First-principles data

crystal & symmetry & case & functional & remark & result \\
\hline
LaNbSi$_{3}$(11$\bar{2}$0) surface & P6$_{3}$/mmc & 12.4 Å film & r2SCAN meta-GGA & - & surface formation energy 1.66 J/m2 \\
Sc4InBiN2 & Amm2 & - & r2SCAN meta-GGA & - & calculated band gap 0.00 eV \\
S$_{2}$Ta & R$\bar{3}$m & $\mathrm{Ga_{Ta}}$, 1 in 8 & GAM & - & electronic density of states near the Fermi level (within about 0.4 eV) 0.413 states/eV per atom \\
Al$_{9}$Cu$_{2}$Ir & P4/mmm & - & r²SCAN+SOC & - & electronic density of states near the Fermi level (within about 0.4 eV) 0.318 states/eV per atom \\
La8As5S3 & R-3m & neutral La interstitial, 32-atom cell & OFR2 & - & electronic density of states near the Fermi level (within about 0.4 eV) 0.430 states/eV per atom \\
Ga7Al7O12F2 & R-3 & far pair & TM & - & electronic density of states near the Fermi level (within about 0.4 eV) 0.099 states/eV per atom \\
Ba$_{2}$Bi & I4/mmm & $\mathrm{As_{Bi}}$, 1 in 10 & HSE06 hybrid DFT & - & ΔE$_{sub}$ 0.02 eV \\
CHf$_{5}$N$_{4}$(100) surface & C2/m & 18.5 Å film & r2SCAN meta-GGA & - & workfunction 3.91 eV \\
Al$_{3}$Au$_{4}$GaZr$_{4}$ & P$\bar{4}$3m & - & HSE06 hybrid DFT & - & bulk elastic modulus 128 GPa \\
Ge$_{3}$SiSn$_{2}$ & I$\bar{4}$m2 & $\mathrm{Ge_{Sn}}^{×}$, 30-atom cell & rev-vdW-DF2 & - & electronic density of states near the Fermi level (within about 0.4 eV) 0.069 states/eV per atom \\
AsIn$_{5}$Sb$_{4}$(010) surface & Imm2 & 11.4 Å film & PET-OMat-S+D3(BJ) (machine-learned potential) & - & surface formation energy 0.56 J/m2 \\
GaRhY & Pnma & $\mathrm{Ga_{Rh}}^{×}$, 24-atom cell, from the pure elements & r2SCAN meta-GGA & - & ΔE$_{f}$ 0.62 eV \\
orthorhombic BeN$_{2}$Si & Pna2$_{1}$ & $\mathrm{Cr_{Si}}$, 1 in 8 & r2SCAN meta-GGA & - & total magnetic moment per cell 2 Bohr magnetons; largest local spin magnetic moment μ$_{spin}$ 1.698 Bohr magnetons \\
AgAu$_{3}$Ca$_{2}$Ge$_{2}$S$_{8}$ & P2 & - & r²SCAN+rVV10 & doubtful: it includes the strain energy of another functional's geometry & ΔH$_{mix}$ relative to CaAg$_{2}$GeS$_{4}$ (I222) and CaAu$_{2}$GeS$_{4}$ (I222) 7.689 meV/atom \\
B$_{2}$Ca$_{3}$Pd$_{9}$Sn & P$\bar{3}$m1 & $\mathrm{Na_{Ca}}$ (12-fold site), 1 in 6 & mBEEF & - & electronic density of states near the Fermi level (within about 0.4 eV) 0.319 states/eV per atom \\
CdPb$_{3}$Se$_{3}$Te & R3m & $\mathrm{Pb_{Te}}^{×}$, 32-atom cell, from the pure elements & HSE06 hybrid DFT & doubtful: it includes the strain energy of another functional's geometry & ΔE$_{f}$ 2.60 eV \\
TaW3S5Se3 & P1 & neutral S vacancy (site 2 of 5), 24-atom cell & r²SCAN+D3(BJ)-ATM & doubtful: the average over energy may be far from the value at the Fermi level itself, and can even change the other way & electronic density of states near the Fermi level (within about 0.4 eV) 0.140 states/eV per atom \\
HfS$_{2}$SeTaTe & Pm & - & rev-vdW-DF2 & - & electronic density of states near the Fermi level (within about 0.4 eV) 0.420 states/eV per atom \\
arsenopyrite-type IrN$_{2}$ & - & $\mathrm{Be_{N}}$ (site 1 of 2), 1 in 24 & DFT (PBEsol) & - & ΔE$_{sub}$ 1.78 eV \\
L12 Fe$_{3}$Ga & Pm$\bar{3}$m & - & HSE03 & - & net magnetization 2.12 Bohr magnetons per atom \\
I$_{5}$KNa$_{4}$ & Immm & - & r2SCAN meta-GGA & - & average electron effective mass 0.30 m₀ \\
Y2ScAlN4 & I-4 & Pb substituting for Al, 1 in 4 & DFT-LDA & - & calculated largest eigenvalue gap in the neighborhood of the Fermi level 0.658 eV; calculated occupied-unoccupied gap 0.000 eV \\
B$_{2}$Mo$_{3}$ & P4/mbm & $\mathrm{Cu_{Mo}}$ (12-fold site), 1 in 18 & WC & doubtful: it includes the strain energy of another functional's geometry & ΔE$_{sub}$ 0.24 eV \\
Ti2Ru & I4/mmm & (100) surface, 7.6 Å film & vdW-DF-cx & - & electronic density of states near the Fermi level (within about 0.2 eV) 1.023 states/eV per atom \\